Compound & Case & Method & Remark & Result \\
\hline
CH2CNC* + O* → CHCNC* + OH* on Ru(10-15) & - & harmonic transition-state theory on r²SCAN+rVV10//rev-vdW-DF2 & the same calculation in rev-vdW-DF2 missed its lab check on barriers & log10 of the forward rate constant in s⁻¹ (200 °C, per site at unit coverages) -8.0; log10 of the forward rate constant in s⁻¹ (300 °C, per site at unit coverages) -4.3; log10 of the forward rate constant in s⁻¹ (400 °C, per site at unit coverages) -1.7; log10 of the backward rate constant in s⁻¹ (300 °C, per site at unit coverages) -2.2 \\
N–O bond cleavage in adsorbed NO, leaving N* and O*, on CoSi2(110) with mixed Co/Si termination & - & harmonic transition-state theory on RPBE//rev-vdW-DF2 & - & log10 of the forward rate constant in s⁻¹ (200 °C) 5.6; log10 of the forward rate constant in s⁻¹ (300 °C) 6.7; log10 of the forward rate constant in s⁻¹ (400 °C) 7.5; log10 of the backward rate constant in s⁻¹ (300 °C, per site at unit coverages) -13.2 \\
CH3CH2CH2* dissociation to CH3CH2CH* and H* on the Mo/N termination of β-Mo2N(001) & - & harmonic transition-state theory on r²SCAN+rVV10//rev-vdW-DF2 & the same calculation in rev-vdW-DF2 missed its lab check on barriers & log10 of the forward rate constant in s⁻¹ (200 °C) 7.4; log10 of the forward rate constant in s⁻¹ (300 °C) 8.3; log10 of the forward rate constant in s⁻¹ (400 °C) 9.0; log10 of the backward rate constant in s⁻¹ (300 °C, per site at unit coverages) 5.7 \\
CHCCH* dissociation into CHC* and CH* on the Ni/Si-terminated NiSi(111) surface & - & harmonic transition-state theory on RPBE//rev-vdW-DF2 & the barrier may be too low, as DFT didn't follow the whole path & log10 of the forward rate constant in s⁻¹ (200 °C) -7.8; log10 of the forward rate constant in s⁻¹ (300 °C) -4.1; log10 of the forward rate constant in s⁻¹ (400 °C) -1.5; log10 of the backward rate constant in s⁻¹ (300 °C, per site at unit coverages) 1.1 \\
CH3NH2* dissociation into CH3* and NH2* on the Al/Ir-terminated IrAl(110) surface & - & harmonic transition-state theory on RPBE//rev-vdW-DF2 & - & log10 of the forward rate constant in s⁻¹ (200 °C) -7.1; log10 of the forward rate constant in s⁻¹ (300 °C) -3.4; log10 of the forward rate constant in s⁻¹ (400 °C) -0.7; log10 of the backward rate constant in s⁻¹ (300 °C, per site at unit coverages) -3.7; log10 of the reaction probability per collision from the gas (300 °C) -16.6 \\
the reaction CH3CHCH* → CH2CHCH* + H* on Si-terminated NiSi2(111) & - & harmonic transition-state theory on rev-vdW-DF2 & this method missed its lab check on barriers & log10 of the forward rate constant in s⁻¹ (200 °C) 1.7; log10 of the forward rate constant in s⁻¹ (300 °C) 3.5; log10 of the forward rate constant in s⁻¹ (400 °C) 4.7; log10 of the backward rate constant in s⁻¹ (300 °C, per site at unit coverages) 4.6 \\
BHCl2(a) → BCl2(a) + H(a) on the Ir(111) facet & - & harmonic transition-state theory on rev-vdW-DF2 & this method missed its lab check on barriers; the saddle is mainly another motion than the bond's breaking & log10 of the forward rate constant in s⁻¹ (200 °C) 11.3; log10 of the forward rate constant in s⁻¹ (300 °C) 11.6; log10 of the forward rate constant in s⁻¹ (400 °C) 11.9; log10 of the backward rate constant in s⁻¹ (300 °C, per site at unit coverages) 4.6; log10 of the reaction probability per collision from the gas (300 °C) 0.0 \\
SiF4* → SiF3* + F* step on the Si-terminated RhSi(011) slab (MnP prototype, axes b < a < c) & - & harmonic transition-state theory on RPBE//rev-vdW-DF2 & - & log10 of the forward rate constant in s⁻¹ (200 °C) 1.0; log10 of the forward rate constant in s⁻¹ (300 °C) 2.9; log10 of the forward rate constant in s⁻¹ (400 °C) 4.2; log10 of the backward rate constant in s⁻¹ (300 °C, per site at unit coverages) -2.6; log10 of the reaction probability per collision from the gas (300 °C) -13.1 \\
step NbI5* + Si* → NbI4* + SiI* on NbSi2(10-12) with Si termination & - & harmonic transition-state theory on optB88-vdW//rev-vdW-DF2 & the same calculation in rev-vdW-DF2 missed its lab check on barriers; only an estimate, as no saddle converged & log10 of the forward rate constant in s⁻¹ (200 °C, per site at unit coverages) 6.4; log10 of the forward rate constant in s⁻¹ (300 °C, per site at unit coverages) 7.5; log10 of the forward rate constant in s⁻¹ (400 °C, per site at unit coverages) 8.3 \\
reaction Hf(CH3)2(Cp)* → Hf(CH3)(Cp)* + CH3* on Si-terminated HfSi(210) (axes b < c < a) & - & harmonic transition-state theory on RPBE//rev-vdW-DF2 & - & log10 of the forward rate constant in s⁻¹ (200 °C) 4.1; log10 of the forward rate constant in s⁻¹ (300 °C) 5.6; log10 of the forward rate constant in s⁻¹ (400 °C) 6.7; log10 of the backward rate constant in s⁻¹ (300 °C, per site at unit coverages) 8.8 \\
CH2C(O)CC(C)O* + O* → CHC(O)CC(C)O* + OH* on Mo(321) & - & harmonic transition-state theory on RPBE//rev-vdW-DF2 & - & log10 of the forward rate constant in s⁻¹ (200 °C, per site at unit coverages) 1.6; log10 of the forward rate constant in s⁻¹ (300 °C, per site at unit coverages) 3.6; log10 of the forward rate constant in s⁻¹ (400 °C, per site at unit coverages) 5.0; log10 of the backward rate constant in s⁻¹ (300 °C, per site at unit coverages) 3.6 \\
Co(c-CCHCHCHCH)* → Co* + c-CCHCHCHCH* on Co(0001) & - & harmonic transition-state theory on RPBE//rev-vdW-DF2 & the saddle has no imaginary mode on a rigid slab & log10 of the forward rate constant in s⁻¹ (200 °C) 5.0; log10 of the forward rate constant in s⁻¹ (300 °C) 6.3; log10 of the forward rate constant in s⁻¹ (400 °C) 7.3; log10 of the backward rate constant in s⁻¹ (300 °C, per site at unit coverages) 10.8 \\
reaction CH3C* → CH3* + C* on Sc/Si-terminated ScSi(010) (axes c < a < b) & - & harmonic transition-state theory on optB88-vdW//rev-vdW-DF2 & the same calculation in rev-vdW-DF2 missed its lab check on barriers & log10 of the forward rate constant in s⁻¹ (200 °C) -1.0; log10 of the forward rate constant in s⁻¹ (300 °C) 1.6; log10 of the forward rate constant in s⁻¹ (400 °C) 3.4 \\
reaction MoBr4* + H* → MoBr3* + HBr* on Si-terminated Mo3Si(110) & - & harmonic transition-state theory on RPBE//rev-vdW-DF2 & probably too high; only an estimate, as no saddle converged & log10 of the forward rate constant in s⁻¹ (200 °C, per site at unit coverages) 5.5; log10 of the forward rate constant in s⁻¹ (300 °C, per site at unit coverages) 7.2; log10 of the forward rate constant in s⁻¹ (400 °C, per site at unit coverages) 8.5; log10 of the backward rate constant in s⁻¹ (300 °C, per site at unit coverages) 8.9 \\
Al(CH3CH(CH2)CH3)(Cp)* → Al(Cp)* + CH3CH(CH2)CH3* on Al/Ni-terminated NiAl(110) & - & harmonic transition-state theory on rev-vdW-DF2 & this method missed its lab check on barriers & log10 of the forward rate constant in s⁻¹ (200 °C) 8.4; log10 of the forward rate constant in s⁻¹ (300 °C) 9.1; log10 of the forward rate constant in s⁻¹ (400 °C) 9.5; log10 of the backward rate constant in s⁻¹ (300 °C, per site at unit coverages) 8.5 \\
the reaction CH3C(CH3)(O)N* → CH3C(CH3)N* + O* on Cu(111) & - & harmonic transition-state theory on optB88-vdW//rev-vdW-DF2 & the same calculation in rev-vdW-DF2 missed its lab check on barriers & log10 of the forward rate constant in s⁻¹ (200 °C) 11.5; log10 of the forward rate constant in s⁻¹ (300 °C) 11.9; log10 of the forward rate constant in s⁻¹ (400 °C) 12.1; log10 of the backward rate constant in s⁻¹ (300 °C, per site at unit coverages) 4.7 \\
reaction Ti(CH3)2(Cp)* → Ti(CH3)2* + (Cp)* on Si-terminated C49-TiSi2(021) (axes a < c < b) & - & harmonic transition-state theory on RPBE//rev-vdW-DF2 & - & log10 of the forward rate constant in s⁻¹ (200 °C) -2.1; log10 of the forward rate constant in s⁻¹ (300 °C) 0.7; log10 of the forward rate constant in s⁻¹ (400 °C) 2.7 \\
WO2Cl2(a) → WOCl2(a) + O(a) on the W(110) facet & - & harmonic transition-state theory on rev-vdW-DF2 & this method missed its lab check on barriers; a pose with a barely broken bond is lower; the saddle has no imaginary mode on a rigid slab; it probably has a faster way to split; further bonds break past the saddle & log10 of the forward rate constant in s⁻¹ (200 °C) 10.1; log10 of the forward rate constant in s⁻¹ (300 °C) 10.6; log10 of the forward rate constant in s⁻¹ (400 °C) 11.0 \\
reaction SiH4* + F* → SiH3* + HF* on Si-terminated TaSi2(10-12) & - & harmonic transition-state theory on optB88-vdW//rev-vdW-DF2 & the same calculation in rev-vdW-DF2 missed its lab check on barriers; the surface itself rearranges; the barrier may be far too high, as the path may not begin at the reactant's lowest pose & log10 of the forward rate constant in s⁻¹ (200 °C, per site at unit coverages) -3.4; log10 of the forward rate constant in s⁻¹ (300 °C, per site at unit coverages) -0.5; log10 of the forward rate constant in s⁻¹ (400 °C, per site at unit coverages) 1.5; log10 of the backward rate constant in s⁻¹ (300 °C, per site at unit coverages) 5.6 \\
reaction CH3CHC* → CH2CHC* + H* on Ru/Si-terminated CsCl-type RuSi(110) & - & harmonic transition-state theory on RPBE//rev-vdW-DF2 & - & log10 of the forward rate constant in s⁻¹ (200 °C) -1.5; log10 of the forward rate constant in s⁻¹ (300 °C) 1.1; log10 of the forward rate constant in s⁻¹ (400 °C) 2.9; log10 of the backward rate constant in s⁻¹ (300 °C, per site at unit coverages) 5.6 \\
the reaction AlH3(N(CH3)3)* → AlH2(N(CH3)3)* + H* on Al-terminated Al3Ti(110) & - & harmonic transition-state theory on RPBE//rev-vdW-DF2 & - & log10 of the forward rate constant in s⁻¹ (200 °C) 11.9; log10 of the forward rate constant in s⁻¹ (300 °C) 12.1; log10 of the forward rate constant in s⁻¹ (400 °C) 12.3; log10 of the backward rate constant in s⁻¹ (300 °C, per site at unit coverages) 11.0; log10 of the reaction probability per collision from the gas (300 °C) -0.6 \\
the reaction CH2CHCH2* → CH2CH* + CH2* on Ni-terminated δ-Ni2Si(100) (axes b < a < c) & - & harmonic transition-state theory on RPBE//rev-vdW-DF2 & - & log10 of the forward rate constant in s⁻¹ (200 °C) -1.1; log10 of the forward rate constant in s⁻¹ (300 °C) 1.3; log10 of the forward rate constant in s⁻¹ (400 °C) 2.9; log10 of the backward rate constant in s⁻¹ (300 °C, per site at unit coverages) 9.0 \\
the reaction Al(Me-amd)Cl* → AlCl* + Me-amd* on Al-terminated θ-CuAl2(001) & Me-amd: N,N'-dimethylacetamidinate & harmonic transition-state theory on optB88-vdW//rev-vdW-DF2 & the same calculation in rev-vdW-DF2 missed its lab check on barriers; the saddle has no imaginary mode on a rigid slab & log10 of the forward rate constant in s⁻¹ (200 °C) 7.5; log10 of the forward rate constant in s⁻¹ (300 °C) 8.7; log10 of the forward rate constant in s⁻¹ (400 °C) 9.5; log10 of the backward rate constant in s⁻¹ (300 °C, per site at unit coverages) 11.5 \\
HCOOH* → HCO* + OH* on Ni(111) & - & harmonic transition-state theory on rev-vdW-DF2 & this method missed its lab check on barriers & log10 of the forward rate constant in s⁻¹ (200 °C) 4.9; log10 of the forward rate constant in s⁻¹ (300 °C) 6.1; log10 of the forward rate constant in s⁻¹ (400 °C) 7.0; log10 of the backward rate constant in s⁻¹ (300 °C, per site at unit coverages) 4.6; log10 of the reaction probability per collision from the gas (300 °C) -4.7 \\